DFT results

Formula & Symmetry & Case & Functional & Remark & Isotropic HFCC for ¹³C [MHz] & ¹³C anisotropic hyperfine parameter b (A∥ = a + 2b) [MHz] & Spin-up minus spin-down electron count in the atom's Voronoi cell [electrons] \\
\hline
4H-silicon carbide & P6$_3$mc & pair made of a S dopant on a C site and an O interstitial, 4H polytype, charge +1, spin 1/2, on the quasi-cubic site of C, about C1 symmetry, nucleus: C with 3 Si at 1.80 to 1.90 Å, with the most spin & PBEsol on HSE06 geometries & this charge is never the stable one & 58.4 & 51.6 & 0.542 \\